Interstitial N (N_{i}) diffusion in cubic OsAl (Pm-3m, No. 221) (NH3/H2 atmosphere at 1 bar per gas, treated as a dilute solid solution with no compound precipitation) was studied in RPBE + harmonic transition-state theory on rescaled r2SCAN geometries and vibrations (remark: not checked against measurements), where its log10 P (permeability in atoms/m/s, T = 100 °C) equals -24.3, its log10 P (permeability in atoms/m/s, T = 400 °C) equals -2.7 and its log10 P (permeability in atoms/m/s, T = 800 °C) equals 7.6.
Within rev-vdW-DF2//r2SCAN+rVV10, the reaction Mo(C6H6)2 → Mo(C6H6)* + C6H6 at a full inhibitor layer of acetic acid (bound by AcOH + OH* → C2H3O2* + H2O; 5.4 per nm²), less one molecule per cell, on amorphous Al2O3 surface with an OH density of 7.2 nm⁻² (1.11 nm² supercell) (remark: not checked against measurements; a lower path may exist; an unconfirmed saddle; one patch of a glass that a learned potential made; the reference layer relaxed to a lower form; the slab has a lower form) is found to have an activation barrier from the adsorbed state of 1.76 eV.
Within HSE06 on r2SCAN geometries, a Ga atom (bonded to 5 O; 3.29 Å from the defect) at an O vacancy (charge 0; the missing O was bonded to 2 In and 1 Zn; nearest metals In at 1.8 Å, Zn at 2.2 Å, In at 2.5 Å, Ga at 3.3 Å and In at 3.6 Å) in low-density a-InGaZnO4 model with ρ = 4.75 g·cm⁻³ (remark: such values missed their lab check; a learned potential made the glass; includes a lasting rearrangement of the glass) is found to have a ⁷¹Ga quadrupolar coupling constant C_Q of 12.7 MHz.
Within r2SCAN+rVV10, the band of the antisymmetric deformation of CH3 bonded to N (4 modes per cell) at the reacting site after the step SiMe3(NMe2) → SiMe3* + NMe2* on p(2×2) asymmetric-dimer phase of bare Si(100) (cell area 1.2 nm²) (remark: not checked against measurements; this method's intensities are noisy on Si and Ge, and weak ones by twofold or more; the product may have lower forms) is found to have an IR intensity per cell with the field normal to the surface of 9.3 km/mol.
anion-substituted WZ Al0.67Sc0.33N ([As] = 4.17% of anions) (stress-free, Al32Sc16N46As2 SQS supercell, one configuration) was studied in r2SCAN meta-GGA, where its longitudinal acoustic velocity along c (open circuit) equals 8.93 km s⁻¹.
Within B2GP-PLYP-D3(BJ)//ωB97X-D3(BJ), the gas-phase dissociation Fe(CO)4(CNMe) → Fe(CO)4 + CNMe (CNMe: methyl isocyanide) (remark: not checked against measurements; the double hybrid and the other functionals disagree; a ground state's spin is unsure; spin-contaminated) is found to have a 0 K bond dissociation energy of 3.59 eV.
The reaction NH2* + PhSH → SPh* + NH3 (PhSH = benzenethiol) on non-crystalline Si3N4 with 4.3 surface NH2 and 4.3 surface NH per square nanometer (1.16 nm² supercell) was studied in r2SCAN+rVV10 (remark: its edge-sharing tetrahedra may be unusually reactive; one patch of a glass that a learned potential made; the slab has a lower form), where its product-state length of the newly formed Si–S bond equals 2.17 angstrom.
Within DFT-LDA, cerium-doped Hf0.5Zr0.5O2 in the polar Pca2_1 phase, Ce on 6.25% of cation sites (film orientation (001), biaxial strain +1%, alloy model: one Hf15Zr15Ce2O64 SQS, domain state: single, tensor axes: 1 = long axis, 3 = P direction from the fluorite reference) (remark: not checked against measurements) is found to have an elastic stiffness C11 of 363 GPa, an elastic stiffness C22 of 389 GPa, an elastic stiffness C33 of 363 GPa, an elastic stiffness C23 of 130 GPa, an elastic stiffness C13 of 118 GPa and an elastic stiffness C12 of 142 GPa.
the 4-formula-unit SrTiO3 perovskite supercell with 1 Ba substituted for Sr ((001) film clamped to the lattice of SrVO3, space group Cmm2, pseudocubic axes a ≤ b) was studied in DFT-LDA (remark: not checked against measurements; for one orientation of the dopants), where its lattice parameter a equals 3.776 angstrom, its unit-cell dimension b equals 3.776 angstrom, its c-axis lattice constant equals 3.997 angstrom, its cell volume per formula unit equals 56.99 Å^3 and its mean angle subtended at a shared anion by adjacent octahedral cations equals 170.1 degrees.
Within CCSD(T)//ωB97X-D3(BJ), gaseous Sb(OH)2 (name: dihydroxoantimony) (remark: not checked against measurements) is found to have a vertical ionization energy of 7.84 eV, an adiabatic ionization energy (AIE) of 7.38 eV, a vertical electron affinity EA_v of 0.81 eV, an adiabatic EA of 1.09 eV and a vertical electron detachment energy of the anion of 1.25 eV.
Within r2SCAN + Boltzmann transport with electron-phonon scattering, L21 Ni2ZrSn (remark: this method missed its lab check on Hall coefficients for a constant mean free path) is found to have a low-field ordinary Hall constant at 295 K (positive if hole-like) of 3.26 ×10⁻¹⁰ m³/C and a lattice-scattering-limited Hall mobility at 295 K of 5.8 cm²/(V s).
Within HSE06-D3(BJ)//r2SCAN+rVV10, the reaction [C6H4N3]* + Hf(NMe2)4 → NMe2* + [C6H4N3]Hf(NMe2)3 (Hf(NMe2)4 = tetrakis(dimethylamido)hafnium) at a full inhibitor layer of benzotriazole (bound by benzotriazole + OH* → C6H4N3* + H2O; 2.1 per nm²) on amorphous SiO2 surface with an OH density of 4.1 nm⁻² (1.45 nm² supercell) (remark: not checked against measurements; one patch of a glass that a learned potential made; the slab has a lower form) is found to have an E(adsorbed products) − E(separated reactants) of -1.77 eV and a reaction energy from the separated reactants to the separated products of -0.44 eV.